At the HSE06 on r2SCAN geometries level, an O atom (bonded to 3 Ga; 2.64 Å from the defect) at an O vacancy with one H 3.0 Å away (charge -1; as H on metal; the missing O was bonded to 2 Ga and 1 Zn; the metals nearest to the vacant site are Zn at 1.8 Å, In at 2.0 Å, In at 2.5 Å, Ga at 3.3 Å and Ga at 3.5 Å) in amorphous In-Ga-Zn-O (In:Ga:Zn = 2:3:1) (remark: such values missed their lab check; a learned potential made the glass; metals trap two of the electrons, and in HSE06 such forms are almost never as stable as charge +1; includes a lasting rearrangement of the glass) shows a NQCC C_Q for ¹⁷O of 6.27 MHz.
According to ωB97M-V//r2SCAN+rVV10, the reaction Mn(OCH3)* + Cl* + CH3OH(g) → Mn(OCH3)2* + HCl(g) at a top Mn atom (originally bonded to 5 Cl) on MnCl2 (10-14) surface (simulation cell with a 1.58 nm² cross-section parallel to the surface) (remark: not checked against measurements) has a ΔE of ligand uptake of 0.52 eV.
At the rev-vdW-DF2 level, adsorbed MoOI3 on Si-terminated Mo5Si3(110) shows a d_min(Mo–Si), adsorbate Mo to surface Si of 2.45 Å, a shortest Mo-Mo bond length at the adsorbate/surface interface of 3.08 Å, a d_min(I–Mo), adsorbate I to surface Mo of 2.77 Å, a d_min(O–Si), adsorbate O to surface Si of 1.64 Å, a longest Mo–I bond in the adsorbed species of 2.96 Å and an intra-adsorbate Mo–O bond length of 2.06 Å.
According to r²SCAN, a Zn atom (bonded to 5 O; 3.33 Å from the defect) at an O vacancy holding one H (charge -1; as H on metal; the missing O was bonded to 1 In and 2 Zn; nearest metals Zn at 1.2 Å, In at 1.8 Å, Zn at 2.0 Å, Zn at 3.2 Å and Zn at 3.3 Å) in amorphous In-Ga-Zn oxide (In:Ga:Zn = 2:1:3) (remark: such values missed their lab check; a learned potential made the glass; it may ionize in a larger cell; metals trap two of the electrons, and in HSE06 such forms are almost never as stable as charge +1) has a ⁶⁷Zn quadrupolar coupling constant C_Q of -4.9 MHz and a η_Q of 0.42.
At the r2SCAN molecular dynamics level, a lattice O atom given an initial recoil energy in hafnium(IV) oxide (monoclinic P2_1/c baddeleyite structure with a < b < c and β = 99°, CN = 4 (Hf), 192-atom cell, 0 K, knock-on about 3° from the direction straight away from one bonded neighbour, 43° off aiming at a bonded neighbour, 129° to [001], line of flight 0.9 Å from the O atom 3.7 Å in front, one MD trajectory after a 35.7 eV recoil) shows a potential energy relative to the perfect crystal at 312.52 fs of 17.13 eV, a potential energy relative to the perfect crystal at 469.54 fs of 13.70 eV, a potential energy relative to the perfect crystal at 702.04 fs of 10.47 eV and a potential energy relative to the perfect crystal at 1054.53 fs of 7.77 eV.
According to PBEsol ΔSCF on HSE06 geometries, a Zn atom (bonded to 4 O at 2.00 to 2.05 Å; bonded to the added O; 5.9 Å into the amorphous InGa3Zn2O8 from the interface) at interstitial O (charge -2; 6.5 Å into the amorphous InGa3Zn2O8 from the interface) in a stack of amorphous InGa3Zn2O8 capped with amorphous Al2O3 (remark: atoms' shifts narrowly missed their lab check; one small model of the interface; includes a wider rearrangement of the stack; atoms move off their sites) has a Zn 2p binding energy shift relative to the average inside the defect-free amorphous InGa3Zn2O8 of -0.04 eV, a Zn 2p binding energy shift due to initial-state effects, relative to the line averaged over the interior of the amorphous InGa3Zn2O8 before the defect is introduced of -0.17 eV and a core-hole relaxation contribution to the Zn 2p chemical shift vs. the defect-free a-InGa3Zn2O8 interior average of 0.13 eV.
At the r²SCAN level, an O atom (of a hydroxyl; neighbours Zn at 2.00 Å (which has 4 O), Zn at 2.01 Å (4 O), Zn at 2.04 Å (4 O); H at 0.975 Å; 0.98 Å from the defect) at interstitial H (charge -1; as a hydroxyl; nearest metals Zn at 2.2 Å, Zn at 2.4 Å, Zn at 2.4 Å, Zn at 2.4 Å and Zn at 2.8 Å) in Ga-Zn-O in the amorphous phase (Ga:Zn at. ratio 1:5) (remark: such values missed their lab check; a learned potential made the glass; it may ionize in a larger cell; metals trap two of the electrons, and in HSE06 such forms are almost never as stable as charge +1; includes a lasting rearrangement of the glass) shows a NQCC C_Q for ¹⁷O of -5.67 MHz and a η_Q of 0.09.
According to r2SCAN + T-matrix and Boltzmann transport, a substitutional Ir impurity in diamond-cubic germanium (q = -1, no scattering by free electrons or holes) (remark: this method missed its lab check on dopants that give free carriers; rough, as its electronic state depends on the k-points) has a k_L (300 K, defect conc. 1e17 cm⁻³) of 59.2 W/(m K), a lattice thermal conductivity at 300 K for a defect concentration of 1 × 10¹⁸ cm⁻³ of 54.6 W/(m K), a κ_ph (T = 300 K, n_def = 1 × 10¹⁹ cm⁻³) of 41.5 W/(m K), a lattice contribution to the thermal conductivity at 300 K with 1 × 10²⁰ defects per cm³ of 20.0 W/(m K) and a κ_lat(300 K) at a defect concentration of 1×10²¹ cm⁻³ of 5.49 W/(m K).
According to r²SCAN, the Ge-Zn pair (Ge_Al–Zn_Al) in wurtzite aluminium nitride (space group P6_3mc, #186) (ground-state configuration in each charge state) (remark: not checked against measurements) has a min eig(P_ij), elastic dipole tensor, q = +1, E_F − E_VBM = 0 (positive for expansion) of 3.2 eV, a middle of the three eigenvalues of the elastic dipole P, charge state q = +1, Fermi level pinned at the VBM, P > 0 for expansion of 3.8 eV and a highest principal component of the elastic dipole tensor, P_max (charge state +1, Fermi level at the valence band maximum, positive for expansion of the host) of 8.1 eV.
According to HSE, a Ge dangling bond bonded to two Si atoms and one Ge atom near the interface between SiO2 and fully relaxed Si0.5Ge0.5(001) (1.4 Å into the Si0.5Ge0.5 from interface 1, total charge 0, reaction: Ge-H + H2O → Ge-OH + H2) (remark: one path at one site in one model; not checked against measurements) has an IS energy vs. isolated neutral passivated site + H2O(g) of 0.18 eV, an E(TS) w.r.t. isolated passivated site (q = 0) + gas-phase H2O of 1.84 eV and an energy of the final state with respect to the neutral passivated site alone and a free H2O molecule of 0.68 eV.
According to HSE, interstitial O near the interfaces of the HfO2/SiO2 stack on Si(110) (1.1 Å into the amorphous HfO2 from interface 3, the second interface of SiO2 with HfO2, bonded to 3 Hf + 1 O at charge 0, bonded to 2 Hf at charge -2) (remark: one site in one model) has an integrated spin density in charge state 0 of 0.00 μ_B, a length of the shortest bond formed by the O atom, with O, in the 0 charge state of 1.480 Å and an IAO charge of the O atom, charge state 0 of -0.40 e.
At the r²SCAN level, a vacancy of Ti in anatase TiO2 (space group I41/amd) (net spin 0 μB at charge -2 and 1 μB at charge -3, in a metastable form at charge -2) (remark: one charge is never the lowest (negative U); this method missed its lab check) shows a (-2/-3) triple acceptor level above the valence band of 0.69 eV and a (-2/-3) triple acceptor level below the conduction band of 1.83 eV.